Calculated properties

[rVV10] FeTeMoO6 (P21212) (remark: not the ground state): lowest Γ-point phonon frequency excluding acoustic modes (imaginary reported as negative) = 51.80 cm^-1
[EAM (force field)] Ta2Ni2Al (P4/mbm, No. 127): lowest Γ-point phonon frequency excluding acoustic modes (imaginary reported as negative) = 79.90 cm^-1
[PET-OMat-S (machine-learned potential)] MnBSn (P2_1/m, No. 11): lowest Γ-point phonon frequency excluding acoustic modes (imaginary reported as negative) = 92.81 cm^-1
[PET-OMat-S+D3(BJ) (machine-learned potential)] C50H60N4S2 (P-1, No. 2), P = 4 GPa: lowest Γ-point phonon frequency excluding acoustic modes (imaginary reported as negative) = 43.71 cm^-1
[PET-OMat-S (machine-learned potential)] Rb2LiMnH6 (P-3m1): lowest Γ-point phonon frequency excluding acoustic modes (imaginary reported as negative) = 44.31 cm^-1
[GGA-PBEsol] PdNi2Zn (P4/mmm): lowest Γ-point phonon frequency excluding acoustic modes (imaginary reported as negative) = 140.9 cm^-1
[MACE-MPA-0 (machine-learned potential)] Ba2Mg2AgAu3Zn2 (C2, No. 5): lowest Γ-point phonon frequency excluding acoustic modes (imaginary reported as negative) = 17.06 cm^-1
[MACE-MPA-0 (machine-learned potential)] Sr4MgO5 (I4/mmm): lowest Γ-point phonon frequency excluding acoustic modes (imaginary reported as negative) = -231.7 cm^-1
[GGA-PBEsol] TiMnPd6 (P4/mmm, No. 123): lowest Γ-point phonon frequency excluding acoustic modes (imaginary reported as negative) = 106.0 cm^-1
[PET-OMat-S (machine-learned potential)] TaWIrPt5 (Amm2, No. 38): lowest Γ-point phonon frequency excluding acoustic modes (imaginary reported as negative) = 67.27 cm^-1
[PET-OMat-S (machine-learned potential)] Mn4Co3Ni (P4/mmm, No. 123): lowest Γ-point phonon frequency excluding acoustic modes (imaginary reported as negative) = 104.4 cm^-1
[PET-OMAD-S (machine-learned potential)] Cu3Bi (I4/mmm, No. 139): lowest Γ-point phonon frequency excluding acoustic modes (imaginary reported as negative) = 43.14 cm^-1